Task: estimate the HSE06 result for Ni substituting for Fe in Fe2TiO5 in C2/c (1 in 8).
Answer: calculated largest spacing between adjacent energy levels near the Fermi level 1.814 eV, calculated gap between the highest occupied and lowest unoccupied levels 1.814 eV, total spin moment ms of the cell 2 Bohr magnetons and highest spin moment of any atom 4.056 Bohr magnetons
Measurements on undoped Fe2TiO5 (Cmcm) find a band gap of 2.18 eV.